First-principles data

With HISS, we obtain for Mn on Sn's site in rutile SnO2 (P42/mnm) (net spin 3 μB at charge 0 and 4 μB at charge -1) (remark: such values missed their lab check) an emission width at 0 K (hole capture at charge -1) of 0.57 eV.
Calculations on an O atom (bonded to 3 Al at 1.76 to 1.83 Å; 2.5 Å from the defect's centre; 3.3 Å into the amorphous Al2O3 from the electrode's outer plane) at an O vacancy (3.7 Å into the amorphous Al2O3 from the electrode's outer plane) in a stack of Mo(110)/amorphous Al2O3/Mo(110) with an excess of 6.2 O atoms nm⁻² with r2SCAN ΔSCF (remark: atoms' shifts narrowly missed their lab check; one small model of the interface; the stack has a lower, rebuilt form; the oxide's binding energies are probably too high) yield a core-level O 1s binding energy (from the Fermi level, calibrated to one measured line) of 532.11 eV.
With r²SCAN, we obtain for CdS (F-43m) (in tension along [100], other stresses relaxed) a true tensile stress (at 1% tensile strain) of 0.28 GPa, a true tensile stress (at 2.5% tensile strain) of 0.72 GPa, a true tensile stress (at 5% tensile strain) of 1.58 GPa, a true tensile stress (at 7.5% tensile strain) of 2.58 GPa, a true tensile stress (at 10% tensile strain) of 3.71 GPa and a true tensile stress (at 12.5% tensile strain) of 4.97 GPa.
With optB88-vdW//rev-vdW-DF2, we obtain for *N2H4 → *NH2NH + *H on (CH3)3CN*-precovered Mo(110), 2.9 (CH3)3CN* nm⁻² (1.75 nm² cell) (remark: the same calculation in rev-vdW-DF2 missed its lab check on clean surfaces' barriers; the clean surface's cell may differ in width) an energy of the transition state less that on the clean surface, both relative to the gas of 0.47 eV.